According to HSE06 on r2SCAN geometries, a Ga atom (bonded to 4 O; 3.01 Å from the defect) at an O vacancy holding one H (charge -1; as H on metal; the missing O was bonded to 4 In; nearest metals In at 1.9 Å, In at 2.0 Å, In at 2.5 Å, In at 2.7 Å and Ga at 3.6 Å) in amorphous InGaZnO4 of low density (5.53 g/cm³) (remark: such values missed their lab check; a learned potential made the glass; metals trap two of the electrons, and in HSE06 such forms are almost never as stable as charge +1; includes a lasting rearrangement of the glass) has a nuclear quadrupole coupling constant C_Q of ⁷¹Ga of 12.1 MHz.